r²SCAN gives Ge5SSe2Te2 (space group I4mm) an atomic volume of 24.4 Å^3/atom. LDA predicts that Cu2PtIn (space group I4/mmm) has an atomic volume of 14.0 Å^3/atom.